First-principles data

Ag1 Gd1 Se2 [I4<sub>1</sub>md] was studied in r2SCAN+rVV10, where its band centre from the valence band top (filled shells, Se 4p) equals -3.21 eV.

Cs1 Lu1 O7 P2 [P2<sub>1</sub>/c] was studied in DFT (r2SCAN), where its electron density of states mass equals 0.49 m_e, its effective density of conduction states at 300 K equals 8.7e+18 per cm³, its distance to the next conduction band equals 1.06 eV, its hole mass equals 16 m_e, its hole density of states mass equals 9.9 m_e and its effective density of valence states at 300 K equals 7.9e+20 per cm³.

Mg1 Nb3 O8 [Cm] was studied in DFT (r2SCAN), where its bulk over shear modulus equals 2.87, its longitudinal sound speed equals 6.83 km/s, its transverse sound speed equals 3.33 km/s, its mean sound speed equals 3.75 km/s, its Debye temperature equals 470 K and its minimum lattice thermal conductivity equals 1.3 W/(m K).

Se4 V1 [C2/c] was studied in r2SCAN+rVV10, where its electron mass (along b) equals 0.20 m_e, its electron mass (at 12° from [101]) equals 1.5 m_e and its electron mass (at 23° from c) equals 2.9 m_e.

Within DFT (r2SCAN), B6 Co2 Dy5 [R-3m] is found to have a states at the Fermi level of 0.32 per eV per atom.

Sr2PdPtN [P4/mmm] was studied in DFT (r2SCAN), where its colour CIELAB (L*) equals 78, its colour CIELAB (a*) equals -1, its colour CIELAB (b*) equals 2 and its colour CIELAB (C*) equals 2.

Within r2SCAN+rVV10, C<sub>11</sub>H<sub>17</sub>NO<sub>4</sub> [Cc] is found to have a mean Bader charge (C) of 0.42 e, a mean Bader charge (H) of 0.09 e, a mean Bader charge (O) of -1.23 e and a mean Bader charge (N) of -1.31 e.

H1 I2 Y1 [R3m] was studied in r2SCAN+rVV10, where its energy above hull equals 0.0 meV/atom, its cohesive energy equals 3.79 eV/atom, its density equals 5.38 g/cm³ and its formation energy with spin-orbit coupling equals -1.381 eV/atom.